[GGA-PBEsol] ZnTiO3 (space group Cmc21, #36), uniaxially strained by +3% along [010]: lowest zone-center optical phonon frequency (negative if imaginary) = -25.88 cm⁻¹, mean clamped-ion dielectric constant = 6.108, orientationally averaged refractive index in the long-wavelength limit = 2.471
[r²SCAN] PdNiF6 (space group R-3, #148), [0001], [11-20] shear strain component = +2.25%: lowest zone-center optical phonon frequency (negative if imaginary) = 161.1 cm⁻¹
[GGA-PBEsol] FrAu2CuSe2 (space group C2/m, #12): lowest zone-center optical phonon frequency (negative if imaginary) = 34.24 cm⁻¹, mean clamped-ion dielectric constant = 6.421, orientationally averaged refractive index in the long-wavelength limit = 2.534
[MACE-MPA-0 (machine-learned potential)] Ti2TaVC4 (space group R-3m): lowest zone-center optical phonon frequency (negative if imaginary) = 124.6 cm⁻¹
[DFT-LDA] Sc2Se3 (space group Immm, #71): lowest zone-center optical phonon frequency (negative if imaginary) = 71.71 cm⁻¹
[Stillinger-Weber (force field)] HgZn2S2Te (space group P3m1, #156): lowest zone-center optical phonon frequency (negative if imaginary) = 55.25 cm⁻¹
[r²SCAN] Ga2AlAs3 (space group I-4m2, #119): lowest zone-center optical phonon frequency (negative if imaginary) = 74.10 cm⁻¹, Tr(κ_L)/3 at 300 K = 36.23 W/m-K, lattice contribution to the thermal conductivity normal to the c axis at 300 K = 39.40 W/m-K, isotopically pure lattice thermal conductivity κ_pure at 300 K, averaged over x, y and z = 36.88 W/m-K
[rVV10] As2SSe2 (space group R-3m, #166): lowest zone-center optical phonon frequency (negative if imaginary) = 35.05 cm⁻¹